| Compound | Space group | Theory | ρ_calc [g cm⁻³] | E_coh [eV per atom] | Total DOS at the Fermi energy [per eV per atom] |
|---|---|---|---|---|---|
| nickel tin telluride Ni2SnTe3 | Pc | r2SCAN+rVV10 | 8.14 | 3.67 | 0.522 |
| Mn2InCrS6 | C2/c | r2SCAN+rVV10 | 3.92 | 4.06 | 0.249 |